{"formula": "gas-phase ion-pair formation e⁻ + AsCl2(NHMe) → AsCl2⁻ + NHMe⁺ (rearranged) + e⁻", "xc": "PBE0-D3(BJ)//ωB97X-D3(BJ)", "remark": "not checked against measurements; a ground state's spin is unsure", "thermochemical threshold energy at 0 K [eV]": 7.12}
{"formula": "reaction in which HF, acting with the H₃O⁺ cation, splits the Ti–O bond of Ti(OH)₃–OSi(OH)₃ (a cluster model of titanium silicate) in water", "case": "via initial addition of the incoming ligand to the metal, 1 M etchant as a preformed complex, 3 added explicit waters", "xc": "PBE0-D3(BJ)/SMD//B3LYP-D4", "remark": "this method missed its lab check; the metal has fewer neighbors than in many solids, so may react far more easily than its film; the metal may hold too few waters; ωB97M-V's barriers on metals are below measured ones; forms with a further bridge, which can be much lower, were left out", "Gibbs energy barrier at 25 °C (largest rise from the reactants or any minimum reached first) [kJ/mol]": 37.5, "log10 of the Eyring rate per bond in s⁻¹ (25 °C, 1 mol/L of preassociated etchant)": 6.2}
{"formula": "extra Cs atom in fluorosilicate glass (SiOF) with 7% F", "case": "q = +1, cell-to-cell mean", "xc": "HSE06 on r2SCAN geometries", "remark": "not checked against measurements; the glass is a bond-switching model", "barrier to migrate 10 Å from its lowest site [eV]": 1.86}
{"formula": "Σ67 (337)[1-10] symmetric tilt grain boundary in fcc Al", "xc": "r²SCAN", "remark": "this method missed its lab check; a lower structure may exist", "grain boundary energy [J/m²]": 0.483, "excess volume per area [Å]": 0.24}
{"formula": "non-crystalline In-Zn oxide of metal composition In:Zn = 1:2", "case": "metal atom (of those within 4 Å) whose 1s level changes most at interstitial H (charge +1)", "xc": "r²SCAN", "remark": "such values missed their lab check; a learned potential made the glass; some sites aren't minima in HSE06; some sites include a lasting rearrangement of the glass", "size of the quadrupole coupling C_Q of ⁶⁷Zn (mean over 4 sites where that is Zn) [MHz]": 23.4, "size of the quadrupole coupling C_Q of ⁶⁷Zn (lowest of 4 sites where that is Zn) [MHz]": 16.4, "size of the quadrupole coupling C_Q of ⁶⁷Zn (highest of 4 sites where that is Zn) [MHz]": 33.0, "scatter (1σ) of the size of the quadrupole coupling C_Q of ⁶⁷Zn (over 4 sites where that is Zn) [MHz]": 7.6}
{"formula": "wurtzite AlN with Mg on 8.33% of the cation sites and Ti on 8.33% of the cation sites", "case": "(0001) film at -1% biaxial strain, one quasi-random Al40Mg4Ti4N48 cell, single domain", "xc": "LDA", "remark": "the same calculation in r2SCAN+rVV10 missed its lab check", "piezoelectric constant d33,f of a clamped film (along its normal) [pm/V]": 5.42}
{"formula": "the gas-phase reaction GaMe2(NHEt) → GaMe2(NH2) + C2H4", "xc": "ωB97M-V//PBE0-D3(BJ)", "remark": "not checked against measurements", "reaction enthalpy at 298 K [kJ/mol]": 64.6, "Gibbs energy of reaction at 298 K and 1 bar [kJ/mol]": 18, "Gibbs energy of reaction at 500 K and 1 bar [kJ/mol]": -15, "Gibbs energy of reaction at 700 K and 1 bar [kJ/mol]": -48}
{"formula": "the aqueous cleavage of the Si-H bond of Si(SiH3)3-H (a cluster model of silicon) by HCl", "case": "3 further explicit waters, etchant at 1 mol/L, its parts already together, direct path with no adduct", "xc": "LC-ωPBE-D3(BJ)/SMD//B3LYP-D4", "remark": "this method missed its lab check; the change with temperature is unreliable", "log10 of the Eyring rate per bond in s⁻¹ (80 °C, 1 mol/L of preassociated etchant)": -3.3}
{"formula": "Mo(110) (clean surface)", "case": "MoO2Br2 adsorbed on a full inhibitor layer of acetic acid (bound by AcOH → C2H3O* + O* + ½ H2; 3.9 per nm²), less one molecule per cell,, 1.54 nm² of surface per supercell", "xc": "optB88-vdW//r2SCAN+rVV10", "remark": "not checked against measurements", "molecular adsorption energy (negative if bound) [eV]": -2.80}
{"formula": "4H-SiC(0001), otherwise H-terminated", "case": "reaction SiHCl3(g) → SiCl3* + H* (dissociative adsorption) at two neighbouring top atoms (bare Si and bare Si), slab model with a 0.98 nm² lateral cell", "xc": "HSE06-D3(BJ)//r2SCAN+rVV10", "remark": "r2SCAN+rVV10 missed its lab check on barriers; a barrierless path may exist; a spin crossing wasn't calculated; its electronic state is in doubt", "activation barrier (from the adsorbed state) [eV]": 0.03, "transition-state energy (relative to the separated reactants) [eV]": -0.46, "reverse barrier [eV]": 2.68, "overall barrier (largest rise from any state to a later one) [eV]": 0.03}
{"formula": "amorphous Ta2O5 with 4.7 OH per nm²", "case": "reaction O-H* + HfCl4 → O-HfCl3* + HCl at a full inhibitor layer of acetylacetone (enol) (bound by Hacac + OH* → C5H7O2* + H2O; 3.1 per nm²), 1.27 nm² cell", "xc": "r2SCAN+rVV10", "remark": "not checked against measurements; one patch of a glass that a learned potential made; the slab has a lower form", "transition-state energy (relative to the separated reactants) [eV]": -1.12, "activation barrier (from the adsorbed state) [eV]": 0.75, "shift of the transition-state energy by the inhibitor (inhibited less uninhibited surface, each at its best site) [eV]": 0.26, "reaction energy (from the separated reactants to the adsorbed products) [eV]": -1.83, "reaction energy (from the separated reactants to the separated products) [eV]": -1.45}
{"formula": "intermediate in the aqueous cleavage of the Si-O bond of Si(OH)3-OAs(OH)2 (a cluster model of arsenic-doped oxide) by acid hydrolysis with H3O⁺", "case": "3 further explicit waters, etchant at 1 mol/L, associative path; at this point: adduct", "xc": "B3LYP-D4/C-PCM", "Si-O distance (bond to the leaving group) [Å]": 1.787}